First-principles data

formula; symmetry; system; functional; remark; result
reactant complex of the gas-phase ligand exchange SiH(N(CH3)2)3 + AlCl3 → SiCl(N(CH3)2)3 + AlHCl2; -; S = 0; ωB97M-V//ωB97X-D3(BJ); not checked against measurements; enthalpy change from the free reactants at 298 K -149.0 kJ/mol
Ge(100)-(2×1), with one H on each dimer atom; -; "etch step (*Ge)Ge(OH)3 + HF(g) → *GeH + GeF(OH)3(g) (HF breaking the last Ge-Ge back bond; once the site has reacted with 2 H2O), 1.28 nm² cell"; rev-vdW-DF2//r2SCAN+rVV10; "not checked against measurements; may include the relief of strain in an etched pit"; "energy of reaction for infinitely separated reactants and products 0.11 eV; adsorbed product complex energy with respect to the isolated reactants -0.31 eV; desorption energy E_des of the volatile product 0.41 eV"
α-GaN; -; Cd-O pair (Cd_Ga–O_N), minimum-energy configuration at every charge state; HSE06; not checked against measurements; "lowest principal elastic dipole moment at charge 0 (positive sign: defect expands the lattice) 9.6 eV; second-largest principal component of the elastic dipole tensor for charge state 0 (positive if the defect expands the lattice) 10.0 eV; P_1 in the 0 charge state (elastic dipole principal values ordered P_1 ≥ P_2 ≥ P_3, positive for dilatation of the crystal) 10.3 eV"
amorphous In-Ga-Zn oxide (In:Ga:Zn = 1:3:2); -; "O atom (bonded to 1 In, 1 Ga and 2 Zn; 3.93 Å from the defect) at interstitial H (charge +1; as a hydroxyl; nearest metals Ga at 2.3 Å, Zn at 2.4 Å, Zn at 2.4 Å, Ga at 2.7 Å and Zn at 2.7 Å)"; r²SCAN; "such values missed their lab check; a learned potential made the glass"; "¹⁷O quadrupole coupling constant (C_Q) -2.06 MHz; asymmetry η_Q of the quadrupole coupling tensor 0.15"
N dangling bond backed by three Ga, with the N replaced by S, near the Si3N4/polar GaN interfaces; -; 1.0 Å into the GaN from its (000-1) nitrogen-face interface with Si3N4 (interface 2); TASK; "one site in one model; shallow levels aren't counted; the carrier is trapped on other atoms nearby"; "stable charge state at the VBM of GaN 2 e; stable defect charge state at E_F = E_C of GaN 0.00 e"
2H-AlN; -; Ir replacing Al, charge 0, spin 1, about C3v symmetry, nucleus: Al with 4 N at 1.88 to 1.91 Å, 2.96 Å from the atom with the most spin, mean of 3 alike; DD-PBE0 on HSE06 geometries; -; "²⁷Al C_Q -2.45 MHz; integrated spin magnetization in the atom's Voronoi volume 0.002 electrons"
MgZnO2; Pmc21; Be on Zn's site, an ordered alloy; r²SCAN; -; "N_unpaired (q = +1) 1; N_unpaired (q = 0) 0.0"
initially bare Mo(211), after adsorbing 1.0 N per nm²; -; reaction 1/2 N2(g) → N(surface), 0.97 nm² cell; rev-vdW-DF2//r2SCAN+rVV10; "r2SCAN+rVV10 missed its lab check; r2SCAN+rVV10's magnetism here may be an artefact"; mean reaction energy between zero coverage and this coverage -1.46 eV
•N≡Ga2Al dangling bond with an added F, near the interface of SiO2 on polar-face Al0.25Ga0.75N; -; 1.1 Å into the Al0.25Ga0.75N from its (000-1) nitrogen-face interface with SiO2 (interface 2); HSE06; "one site in one model; the site was built around H, so may be tight; a lower structure may be missing; not checked against measurements"; "E_B for F relative to F_i 4.8 Å into Al0.25Ga0.75N (E_F at Al0.25Ga0.75N VBM, E_B > 0 bound) 3.20 eV; fluorine binding energy (> 0 if bound) relative to the interstitial 4.8 Å within Al0.25Ga0.75N, E_F at mid-gap of Al0.25Ga0.75N 1.23 eV"
bare monoclinic ZrO2(-111); -; "band of the antisymmetric deformation of CH3 bonded to N (mixed with the umbrella of CH3 bonded to N; the lower in wavenumber of 2 such; one mode per cell) at the reacting site after the step SiMe3(NMe2) → SiMe3* + NMe2*, 1.3 nm² cell"; r2SCAN+rVV10; the product may have lower forms; assigned motion's contribution to the vibrational band 70 %
the reaction CH2C(CH)CH2* → CH2C(C)CH2* + H* on Al-terminated NiAl(100); -; -; rev-vdW-DF2; "this method missed its lab check; an H atom lies under the surface at this top, so a lower path may exist; a much lower path may exist"; activation energy from the adsorbed reactant 1.78 eV
amorphous In-Ga-Zn oxide (In:Ga:Zn = 1:4:1); -; "O atom (bonded to 3 Ga; 1.93 Å from the defect) at an O vacancy holding two H (charge +2; as one H on metal and a hydroxyl; the missing O was bonded to 2 Ga and 1 Zn; nearest metals Ga at 1.8 Å, Ga at 1.9 Å, Zn at 2.6 Å, Ga at 2.9 Å and Ga at 3.7 Å)"; r²SCAN; "not checked against measurements; a learned potential made the glass; without the cell's charged background, about 0.2 eV higher per unit of positive charge; with the core hole its sign may differ"; "O 1s binding energy shift without final-state effects, relative to the O average in the defect-free film 0.36 eV; initial-state O 1s core-level binding energy shift relative to the same atom in the defect-free structure 0.49 eV"
Co; Fm-3m, no. 225; (3 -1 1) free surface, unreconstructed (100) vicinal; PBEsol; not checked against measurements; surface energy per unit area 2.96 J/m²
Si2H6* dissociation into SiH3SiH2* and H* on Si-terminated TaSi2(10-12) with 9.2 preadsorbed Cl atoms per nm²; -; 1.53 nm² surface supercell; optB88-vdW//rev-vdW-DF2; "the same calculation in rev-vdW-DF2 missed its lab check on clean surfaces' barriers; the surface itself rearranges; the layer rearranges into a lower form than its reference; it may split as it lands; the layer has a lower arrangement that the search missed; counts from the reactant's rearranged layer; the top may be too high, as its layer is in a higher form than the reactant's; may include a further rebuilding of the surface; the layer is metastable; no saddle was found on the path"; barrier along the proposed path, relative to the adsorbed reactant 1.85 eV
hydroxylated β-Ga2O3 substrate, (010) face, OH site density 5.8 nm^-2 (terminal) and 5.8 nm^-2 (bridging); -; "reaction O-H* + O-Ga(NMe2)2* → (O)2Ga(NMe2)* + HNMe2 (later ligand exchange; following O-H* + Ga(NMe2)3 → O-Ga(NMe2)2* + HNMe2; the grafted Ga is bonded to one O and one OH of the surface), surface cell area 1.37 nm²"; HSE06-D3(BJ)//r2SCAN+rVV10; not checked against measurements; ΔE_r at the best site identified, products at infinite separation 0.74 eV
V_O+H near the SiO2/4H-SiC polar-face interfaces; -; depth 2.6 Å in a-SiO2 from interface 1, on Si-face 4H-SiC (0001); HISS; "one site in one model; the passivant doesn't stay bonded at the defect; not checked against measurements"; energy of the passivation reaction with atoms taken from or returned to H2 molecules, for a Fermi level in the middle of the 4H-SiC band gap (negative when exothermic) -0.18 eV